Crystal; Space group; Case; Functional; Remark; Result
Ni2Al3; P-3m1; interstitial S, most stable site, S takes a site of Ni and pushes that atom out, S next to 7 Al, host Ni displaced off the lattice sites, S taken from S2 gas; r2SCAN+rVV10 on rescaled r2SCAN geometries; "not checked against measurements; the lowest interstitial has a host atom off its site, which may take a high barrier to reach; in the undisturbed crystal it would dissolve less, bind to vacancies more strongly and perhaps move faster"; "dissolution energy neglecting zero-point vibrations 0.53 eV; E_sol incl. r2SCAN ZPE 0.55 eV"
cation-codoped polar orthorhombic Hf0.5Zr0.5O2 containing Y (12.5% of cation sites) and Mo (6.25% of cation sites); -; stress-free, one quasi-random Hf13Zr13Y4Mo2O64 cell; DFT-LDA; not checked against measurements; calculated VBM–CBM gap (counting any defect levels) 1.80 eV
O atom replacing the N of an N dangling bond backed by two Si, near the Si3N4 interface on polar Al0.25Ga0.75N faces; -; 1.8 Å into the amorphous Si3N4 from interface 2, the N face, (000-1), of Al0.25Ga0.75N against Si3N4; hybrid DFT (HSE06); "one site in one model; a metastable level; a nearby site is lower; a lower state of another sort isn't counted; the defect moves or rebonds away from this site; this method missed its lab check"; ε(-1/-2) − E_VBM, Al0.25Ga0.75N 2.35 eV
Br/Si(111), coverage 3.9 Br nm⁻², adsorbed on the clean 2×2 adatom/rest-atom reconstruction; -; removal of one surface atom as SiBr(g), 1.53 nm² cell; RPBE//r2SCAN+rVV10; "not checked against measurements; an upper bound"; removal energy of the most easily removed site found, with surface species providing any ligands 3.89 eV
an extra B atom in amorphous W2C; -; relaxed from the largest voids, mean over sites; DFT (r2SCAN); a learned potential made the glass; "electrons lost by B at the lowest-barrier hop's transition state (Bader analysis) -0.37 e; volume of the Bader basin of B at the easiest hop's saddle 8.3 Å^3; atomic magnetic moment of B at the saddle of the minimum-barrier hop 0 Bohr magnetons; minimum B–neighbour separation at the saddle point of the most facile hop 1.95 Å"
monoclinic ZrO2, space group P21/c, with Sn substituted on 6.25% of the cation sublattice; -; clamped to the polar phase's (001) plane at -2% biaxial strain, in its own lowest orientation, one quasi-random Zr30Sn2O64 cell; DFT (PBEsol); not checked against measurements; total energy difference with respect to the Pca2_1 ferroelectric film -39.5 meV per formula unit
gaseous La(OAc)3; -; name: tris(acetato)lanthanum; G0W0@ωB97X-D3(BJ)//ωB97X-D3(BJ); not checked against measurements; "EB of occupied level 7 (numbered from the HOMO, degenerate levels grouped) 16.0 eV; EB of occupied level 8 (numbered from the HOMO, degenerate levels grouped) 16.0 eV; EB of occupied level 9 (numbered from the HOMO, degenerate levels grouped) 16.1 eV; EB of occupied level 10 (numbered from the HOMO, degenerate levels grouped) 16.4 eV; EB of occupied level 11 (numbered from the HOMO, degenerate levels grouped) 18.2 eV; EB of occupied level 12 (numbered from the HOMO, degenerate levels grouped) 24.0 eV"
4H-SiC; P63mc, No. 186; Cl_C-Si_C, 4H polytype, charge +2, Cs symmetry, local vibrational mode: the highest of 2, in a phonon gap; RPBE at r2SCAN's lattice; its lab check passed, but had no case like this; harmonic vibrational wavenumber 686 cm⁻¹
NH2- and H-covered AlN(10-10), each outermost Al bearing one NH2 and each outermost N one H; -; "reaction N-H* + N-Ta(NH2)4* → (N)2Ta(NH2)3* + NH3 (condensation; following N-H* + TaCl5 → N-TaCl4* + HCl and then N-TaCl4* + NH3 → N-TaCl3(NH2)* + HCl and then N-TaCl3(NH2)* + NH3 → N-TaCl2(NH2)2* + HCl and then N-TaCl2(NH2)2* + NH3 → N-TaCl(NH2)3* + HCl and then N-TaCl(NH2)3* + NH3 → N-Ta(NH2)4* + HCl; the grafted Ta is bonded to one N of the surface), 0.93 nm² cell"; RPBE//r2SCAN+rVV10; "not checked against measurements; a surface group had already gained or lost an atom, unlike in the equation; the starting fragment isn't quite the equation's"; "ΔE‡ (from an intermediate) 0.53 eV; ΔE‡_rev, largest rise from a minimum to a saddle 0.38 eV"
Ir(111), with a quarter layer of O in fcc hollows (2×2); -; recoil ejection of O from the surface, kick along the outward normal to the O atom, which has 3 O-Ir bonds to the surface and is outermost, 1.02 nm² cell at 0 K, one trajectory after a recoil of 4.96 eV; r2SCAN molecular dynamics; -; "magnetisation integrated within the O's atomic spheres at t = 7.31 fs 0.00 Bohr magnetons; magnetisation integrated within the O's atomic spheres at t = 17.17 fs 1.03 Bohr magnetons; magnetisation integrated within the O's atomic spheres at t = 32.47 fs 1.36 Bohr magnetons; magnetisation integrated within the O's atomic spheres at t = 50.47 fs 1.46 Bohr magnetons"
intermediate in the aqueous cleavage of the Ge-O bond of Ge(GeH3)(OH)2-OGeH3 (a cluster model of germanium's native oxide) by H3PO4; -; "3 further explicit waters, etchant at 1 mol/L, associative path; at this point: adduct"; ωB97M-V/SMD//B3LYP-D4; -; "Ge–O(leaving group) Wiberg bond index 0.35; partial charge on the central Ge from IAO population analysis 1.31 e; IAO charge on the leaving O -0.80 e"
beta-Si3N4; P63/m, No. 176; C_Si-C_Si, in its lowest form at each charge; hybrid DFT (HSE06); "the pair may not be bound; not checked against measurements"; "lowest principal elastic dipole moment at charge 0 (positive sign: defect expands the lattice) -23.9 eV; middle principal value of the elastic dipole tensor Pij at q = 0 (positive = expands the crystal) -16.3 eV; P1 in the 0 charge state (elastic dipole principal values ordered P1 ≥ P2 ≥ P3, positive for dilatation of the crystal) -7.7 eV"
substrate-free ZrO2 film 6 cation layers thick, cut parallel to the (-111) plane of the monoclinic P21/c crystal; -; with 2 H2O taken up on each face, doped with 2 N for O and 1 O vacancy per 44 Å² cell, dopants in the second cation layer; one-shot HSE06 on r2SCAN+rVV10 orbitals and geometries; not checked against measurements; energy of solution of nitrogen from NH3, releasing H2O 2.941 eV per N
α-cristobalite SiO2(101) with 4.9 single silanols per nm²; -; "band of the Hf-O stretch of OH bonded to Hf (mixed with the bend of OH bonded to Hf; the 3rd highest in wavenumber of 3 such; 2 modes per cell) at the reacting site before the step Hf-O-H* + AlMe3 → Hf-O-AlMe2* + CH4 (earlier: HfCl4 binds at O-H and loses Cl as HCl, then H2O replaces the grafted group's Cl with OH, releasing HCl (three times)), 1.6 nm² cell"; rev-vdW-DF2; -; average length of the stretching bonds 2.028 Å
substitutional F at the O site in a-InGaZnO with In:Ga:Zn = 2:3:1; -; at an O site originally bonded to Ga at 1.95 Å, Ga at 2.12 Å, In at 2.13 Å, In at 2.30 Å; HSE06 (relaxed in HSE06); "a learned potential made the glass; not checked against measurements; one site in one model"; Fermi level, counted upwards from the conduction band minimum, at which the ion takes two electrons and parts into a neutral O vacancy and a distant ion (charge +1) 0.69 eV
clean GaAs(001)-(2×4)β2; -; "reaction Sb(CH3)3(g) → Sb(CH3)2* + CH3* (dissociative adsorption; Sb(CH3)2 goes to the As atom and CH3 to the Ga atom) at a threefold atom at the trench's edge and the dimer atom that it bears (bare Ga and bare As), 2.55 nm² cell"; RPBE//r2SCAN+rVV10; not checked against measurements; "adsorption energy of the reactant before it reacts (negative values mean binding) -0.21 eV; reaction energy with the separated reactants as the zero of energy, to the product -0.29 eV"
first transition state in the aqueous cleavage of the Si-H bond of Si(SiH3)3-H (a cluster model of silicon) by F⁻; -; "6 further explicit waters, etchant at 1 mol/L, associative path; at this point: Si-F forms"; ωB97M-V/SMD//B3LYP-D4; -; "Si–H(leaving group) Wiberg bond index 0.91; partial charge on the central Si from IAO population analysis 0.27 e; IAO charge on the leaving H -0.14 e; Si-F WBO (bond being formed) 0.20"
m-HfO2; -; Nb_Hf-N_i, charge -1, spin 1/2, about C1 symmetry, nucleus: Hf with 7 O at 2.03 to 2.27 Å, 3.95 Å from the atom with the most spin; r2SCAN on HSE06 geometries; "hardly checked against measurements for such a metal; this charge is never the stable one; the isotropic part lacks core polarization"; "¹⁷⁷Hf isotropic hyperfine parameter a_iso 6.11 MHz; ¹⁷⁷Hf anisotropic hyperfine parameter b (A∥ = a + 2b) 0.22 MHz"
transition state of the gas-phase oxidative addition Ir(Me-amd)(CO)2 + CH3OH → IrH(Me-amd)(CH3O)(CO)2; -; "singlet path; Me-amd: N,N'-dimethylacetamidinate"; ωB97X-D3(BJ); -; "unsigned imaginary frequency νi 1353 cm⁻¹; Hirshfeld fragment charge (first reactant) 0.11 e"
B4 ZnO; -; Li_Zn-Na_Zn, charge -1, spin 1/2, about C1 symmetry, nucleus: Li with 4 O at 1.92 to 2.04 Å, part of the defect, 2.04 Å from the atom with the most spin; r2SCAN on HSE06 geometries; -; "⁷Li isotropic hyperfine coupling constant -2.77 MHz; axial component b of the ⁷Li hyperfine tensor (A∥ = A_iso + 2b) 1.59 MHz; nuclear quadrupole coupling constant of lithium-7 -0.14 MHz; atomic spin population (Voronoi partitioning) -0.003 electrons"
cubic W; Im-3m, No. 229; argon replacing tungsten at the pure edge (1/2)⟨111⟩ dislocation, Burgers vector 1/2⟨111⟩, line along ⟨112⟩, glide plane (110), one defect per 7.7 Å of line; DFT (PBEsol); -; "shortest bond length of Ar at the dislocation core 2.60 Å; net charge of Ar at the dislocation core from Löwdin population analysis 0.37 e; separation between the most favourable binding site and the centre of the dislocation core 1.6 Å; excess Voronoi cell volume at its preferred segregation site in the solute-free core 16.7 %"
ZnTe; F-43m; Ga on Zn's site, charge +1, no free-carrier scattering; r2SCAN + T-matrix and Boltzmann transport; "this method missed its lab check on dopants that give free carriers; the defect's scattering is probably a little low"; "lattice thermal conductivity (LTC) with 1 × 10^17 defects/cm^3 at room temperature 18.1 W/(m·K); lattice thermal conductivity at room temperature for a defect concentration of 1 × 10¹⁸ cm⁻³ 18.1 W/(m·K); phonon contribution to the thermal conductivity at room temperature with 1 × 10¹⁹ defects per cm³ 18.0 W/(m·K); phonon thermal conductivity at room temperature and a defect density of 1 × 10²⁰ cm⁻³ 17.1 W/(m·K); κL at room temperature with 1 × 10²¹ defects/cm³ 12.5 W/(m·K)"
a single Cu adatom on Ag(110); -; -; transition-state theory on PBEsol with r2SCAN+rVV10's prefactor; the same calculation in r2SCAN+rVV10 missed its lab check on barriers; "per-path rate constant for hopping in the direction with the second-lowest barrier at 25 °C 1.3e-09 s⁻¹; per-path rate constant for hopping in the direction with the second-lowest barrier at 100 °C 2.6e-05 s⁻¹; per-path rate constant for hopping in the direction with the second-lowest barrier at 250 °C 2.0 s⁻¹; per-path rate constant for hopping in the direction with the second-lowest barrier at 400 °C 1000 s⁻¹"
bare CaO(100); -; reaction Ca* + 2 HCOOH(g) → Ca vacancy holding 2 H + Ca(HCOO)2(g) at a top Ca atom (originally bonded to 5 O), 1.37 nm² cell; RPBE//r2SCAN+rVV10; r2SCAN+rVV10 missed its lab check on which materials etch; overall reaction energy, normalized per atom removed -0.50 eV